tetragonal CoMnAlO₄ [P4₁22, #91] / r2SCAN+U / average Bader charge of Co: 1.50 e / average Bader charge of Mn: 1.51 e / average Bader charge of Al: 2.58 e / average Bader charge of O: -1.40 e
triclinic Pd₂CuZn₉ [P-1, #2] / r2SCAN / average Bader charge of Pd: -0.56 e / average Bader charge of Cu: -0.11 e / average Bader charge of Zn: 0.14 e
monoclinic PdH₂S₄O₁₄ [P2₁/c, #14] / r2SCAN+rVV10 / average Bader charge of Pd: 1.30 e / average Bader charge of H: 0.70 e / average Bader charge of S: 3.99 e / average Bader charge of O: -1.33 e
Rb2C6O4Br2·2H2O [P21/c] / r2SCAN+rVV10 / average Bader charge of Rb: 0.89 e / average Bader charge of H: 0.61 e / average Bader charge of C: 0.57 e / average Bader charge of O: -1.25 e / average Bader charge of Br: -0.10 e
rhombohedral LiBa₅Nb₄O₁₅ [R-3m, #166] / r2SCAN / average Bader charge of Li: 0.91 e / average Bader charge of Ba: 1.59 e / average Bader charge of Nb: 2.71 e / average Bader charge of O: -1.32 e
orthorhombic Y₂In₃Al₃ [Pmmm, #47] / r2SCAN / average Bader charge of Y: 1.38 e / average Bader charge of In: -0.64 e / average Bader charge of Al: -0.28 e
MgPdCu4 [F-43m] / r2SCAN / average Bader charge of Mg: 1.62 e / average Bader charge of Pd: -0.65 e / average Bader charge of Cu: -0.24 e
Ba2BiSb [Amm2] / r2SCAN+rVV10 / average Bader charge of Ba: 1.24 e / average Bader charge of Bi: -1.22 e / average Bader charge of Sb: -1.26 e
monoclinic Zn₂TiF₈ [C2/m, #12] / r2SCAN / average Bader charge of Zn: 1.55 e / average Bader charge of Ti: 2.56 e / average Bader charge of F: -0.71 e
trigonal Mg₂Zn₆Ga [P-3m1, #164] / r2SCAN / average Bader charge of Mg: 1.56 e / average Bader charge of Zn: -0.35 e / average Bader charge of Ga: -0.98 e
monoclinic Mg₃In₂Sn₂ [C2/m, #12] / r2SCAN / average Bader charge of Mg: 1.49 e / average Bader charge of In: -0.62 e / average Bader charge of Sn: -1.62 e
orthorhombic TaFeP [Pnma, #62] / r2SCAN / average Bader charge of Ta: 1.37 e / average Bader charge of Fe: -0.07 e / average Bader charge of P: -1.30 e